First-principles data

Task: estimate the HISS result for the (110) surface of Hf2Se3 (P21/m) (12.7 Å film) (remark: doubtful: it includes the strain energy of another functional's geometry).
Answer: E_surf 1.3 J m⁻²

Q: What does PBEsol give for Ca₂Sc₂Sb₂P (I4/mmm, #139) (remark: without LO-TO splitting)?
A: The highest-frequency Γ mode without LO–TO splitting is 496 cm⁻¹.

Task: estimate the EAM (force field) result for the (001) surface of MoPt6Ni5 (Immm) (11.4 Å film).
Answer: E_surf 2.4 J m⁻²

Task: estimate the r2SCAN result for Cu_Ag in AuAg₂ (I4/mmm, #139) (1/18 substitution).
Answer: cell parameter a 2.872 Å, lattice constant c 12.47 Å, mean distance between the dopant and its 12 nearest neighbours 2.858 Å and relative change in mean atomic volume -1.091 %

Task: estimate the HSE06 result for the (001) surface of BaAg2GeS4 (I222) (15.9 Å film).
Answer: average nearest-neighbor distance 2.425 Å, slab thickness d between the centres of the outermost atoms 14.86 Å and minimum nearest-neighbour distance 2.214 Å

Task: estimate the PBEsol result for Ti₂W (I4/mmm, #139).
Answer: formation energy 0.0 eV atom⁻¹

Q: What does PET-OMat-S (machine-learned potential) give for BaAsP2 (P-1)?
A: The arithmetic mean of the Voigt and Reuss shear moduli is 20.96 GPa, the aggregate Young's modulus Y (VRH) is 53.33 GPa, the maximum zone-centre phonon frequency ω_max of the modelled cell is 411.4 cm⁻¹, the ΔH_mix relative to BaP₃ (C2/m) and BaAs₃ (C2/m) is 12.10 meV per atom, the ν_VRH is 0.272 and the polycrystalline longitudinal elastic wave velocity v_l is 3.952 km/s.

Task: estimate the HSE06 result for the (100) surface of InSeO3F (P21/m) (8.4 Å film).
Answer: calculated lowest direct band-gap energy E_dir 4.250 eV

Q: What does r2SCAN+rVV10 give for the (1 0 0) surface of VPt₃ (P2₁/m, #11) (thickness t = 9.4 Å)?
A: The density of states N(E) averaged over approximately E_F ± 0.2 eV is 0.868 states/eV per atom.

Task: estimate the PBEsol result for Hf₅ScMn₂Ru₄ (I4/mmm, #139).
Answer: density of states N(E) averaged over approximately E_F ± 0.4 eV 0.658 states/eV per atom, degree of spin polarisation around E_F -33.70 %, maximum local spin moment 0.729 μB and ΔH_mix relative to Sc₃MnRu₂ (P4/mmm) and Hf₃MnRu₂ (P4/mmm) -11.38 meV per atom

Task: estimate the PBEsol result for Fe₇Ga₃ (C2/m, #12) (remark: without LO-TO splitting).
Answer: highest-frequency Γ mode without LO–TO splitting 295 cm⁻¹

Q: What does PBEsol give for Coᵢ× in SrCo₂GeP (I4mm, #107) (25 atoms per supercell, pure elements as reference)?
A: The defect formation energy is 1.4 eV.

Q: What does HSE06 give for the (0 1 0) surface of AgGaO₂ (Pna2₁, #33) (thickness t = 14.2 Å)?
A: The ionization energy is 6.8 eV.

Task: estimate the optPBE-vdW result for Vac_Zn× (8-fold site) in Sr₃YZn₄ (P4/mmm, #123) (periodic cell with 32 atoms).
Answer: density of states N(E) averaged over approximately E_F ± 0.4 eV 0.735 states/eV per atom

Q: What does HSE06 give for Si substituting for P (site 2 of 2) in Cd2Sn2P3Sb (C2) (1 in 12)?
A: The calculated largest energy gap near the Fermi level is 0.543 eV and the calculated highest occupied to lowest unoccupied eigenvalue gap is 0.000 eV.

Task: estimate the r2SCAN result for the (0 0 1) surface of TiWSi (Pnma, #62) (thickness t = 8.0 Å).
Answer: calculated VBM–CBM gap 0.0 eV

Q: What does HSE06 give for a sheet of W₃MoS₄Te₄ (Cm, #8) (layer count 2)?
A: The CBM depth below vacuum is 3.6 eV.

Q: What does r2SCAN give for a neutral Ta-on-Ga antisite in TaRhCuGa (F-43m) (32-atom cell)?
A: The average outward breathing displacement of the defect's nearest neighbours is 0.043 Å and the maximum host-atom displacement is 0.426 Å.

Q: What does r2SCAN give for the (010) surface of TiSi (Cmcm) (9.3 Å film)?
A: The density of states N(E) averaged over approximately E_F ± 0.2 eV is 0.779 states/eV per atom.

Task: estimate the PET-OMAD-S (machine-learned potential) result for InAlBi₂ (I-42d, #122).
Answer: arithmetic mean of the Voigt and Reuss shear moduli 17.40 GPa, aggregate Young's modulus Y (VRH) 45.44 GPa, C11 54.13 GPa, C12 31.72 GPa, C13 31.36 GPa and C33 53.43 GPa

Task: estimate the HSE06 result for the (1 1 0) surface of Sc₅RhGa₄ (P4/mmm, #123) (thickness t = 7.0 Å).
Answer: calculated VBM–CBM gap 0.0 eV

Q: What does r2SCAN give for Ta substituting for Nb in YNbN2 (P63/mmc) (1 in 8)?
A: The ΔE_sub is 0.0 eV.

Q: What does MS-PBEl give for the (1 0 1) surface of L10 VIr (thickness t = 8.7 Å)?
A: The WF is 4.4 eV.

Q: What does PBEsol+DMFT give for V₃FeMn₂Ge₂N₂ (Fmm2, #42)?
A: The largest persistent d-electron local moment in the paramagnet is 1.596 μB, the largest instantaneous d-shell moment m_inst is 2.470 μB and the effective mass enhancement is 2.530.

Q: What does r2SCAN give for As_N in P₄N₃Cl₁₁ (R3, #146) (1/6 substitution) (remark: doubtful: it relaxed to a cell whose proportions differ from the given one's by over 8%)?
A: The calculated largest energy gap near the Fermi level is 2.575 eV and the calculated highest occupied to lowest unoccupied eigenvalue gap is 2.575 eV.

Task: estimate the r2SCAN+rVV10 result for the (0 1 0) surface of Ga₃NP₂ (Imm2, #44) (thickness t = 16.4 Å).
Answer: CBM depth below vacuum 4.8 eV

Q: What does PBEsol give for the (1 1 0) surface of Ra₂LuMoO₆ (Fm-3m, #225) (thickness t = 11.8 Å)?
A: The density of states N(E) averaged over approximately E_F ± 0.2 eV is 0.522 states/eV per atom.

Task: estimate the LDA result for the (0 0 1) surface of Sn₂HgBi₂ (P-1, #2) (thickness t = 17.2 Å).
Answer: density of states N(E) averaged over approximately E_F ± 0.2 eV 0.460 states/eV per atom

Q: What does PET-MAD-S 1.6 (machine-learned potential) give for the (11-20) surface of LiO (P-6m2) (4.7 Å film)?
A: The E_surf is 1.1 J m⁻².

Experimentally, SiO2 (α-quartz, P3121) has a formation enthalpy of -911 kJ/mol (298 K).
Task: estimate the LDA result for high quartz (SiO₂) (remark: doubtful: it includes the strain energy of another functional's geometry).
Answer: formation energy -3.0 eV atom⁻¹

Q: What does r2SCAN give for Vac_Si× (site 2 of 5) in Ge₄Si₇C (R3, #146) (periodic cell with 24 atoms) (remark: doubtful: the moment doesn't fit the electron count, so bands are partly filled on this k-mesh)?
A: The total magnetization of the cell is 0.703 μB and the maximum local spin moment is 0.222 μB.

Q: What does r2SCAN give for CdSnAt₄ (P2₁/m, #11)?
A: The calculated VBM–CBM gap is 1.2 eV.